4H-carborundum (P6$_3$mc), (Cl$_{C}$–B$_{C}$) defect complex, 4H polytype, charge +1, spin 1/2, on the hexagonal site of C and the quasi-cubic site of C, about Cs symmetry, nucleus: Si with 4 C at 1.88 to 1.91 Å and 1 Si at 2.62 Å, 2.62 Å from the atom with the most spin, mean of 2 alike | HSE06 | integrated spin magnetization in the atom's Voronoi volume 0.054 electrons | s contribution to the site's PAW-sphere spin magnetisation 0.003 electrons | spin-up minus spin-down p occupation in the atom's PAW sphere 0.001 electrons | d-orbital spin population in the atom's PAW sphere 0.014 electrons
orthorhombic hafnium(IV) oxide (Pca2$_1$), (Ta$_{Hf}$–La$_{Hf}$) defect complex, charge -3, spin 1/2, about C1 symmetry, nucleus: Hf with 7 O at 2.05 to 2.20 Å, 3.44 Å from the atom with the most spin | DD-PBE0 on HSE06 geometries (remark: the electron may be partly the host's own) | integrated spin magnetization in the atom's Voronoi volume 0.008 electrons
tetragonal rutile tin(IV) oxide, (Va$_{O}$–Ga$_{Sn}$) defect complex, charge +2, spin 1/2, about Cs symmetry, nucleus: Sn with 6 O at 2.02 to 2.20 Å, 2.2 Å from the atom with the most spin | r2SCAN on HSE06 geometries | integrated spin magnetization in the atom's Voronoi volume -0.007 electrons
c-elemental silicon, (Li$_{i}$–Au$_{Si}$) defect complex, charge 0, spin 1, about C3v symmetry, nucleus: Si with 3 Si at 2.33 Å and 1 Au at 2.36 Å, 2.36 Å from the atom with the most spin | DD-PBE0 on HSE06 geometries (remark: the ground state is unsure) | integrated spin magnetization in the atom's Voronoi volume 0.024 electrons